compound & case & theory & remark & isotropic hyperfine parameter a for In-115 [MHz] & ¹¹⁵In HFCC (smallest-magnitude principal component) [MHz] & principal value of A(¹¹⁵In) with the second-largest magnitude [MHz] & ¹¹⁵In hyperfine coupling tensor principal component (largest in magnitude) [MHz] \\
\hline
non-crystalline InGaZnO$_{4}$ & In atom (neighbours O at 2.14, 2.15, 2.16, 2.17, 2.23 and 2.35 Å; nearest metal In at 2.96 Å; 5.13 Å from the defect) at an O vacancy (charge +1; the missing O was bonded to 1 In, 1 Ga and 2 Zn; nearest metals Ga at 1.9 Å, Zn at 2.2 Å, Zn at 2.3 Å, In at 2.5 Å and Zn at 3.3 Å) & HSE06 on r²SCAN geometries & not checked against measurements; a learned potential made the glass; it may ionize in a larger cell; this method's Ga and In couplings were 30 to 70% too small in two measured radicals; the isotropic part lacks core polarization; this form is never the stable one in HSE06 & 135 & 133 & 133 & 140 \\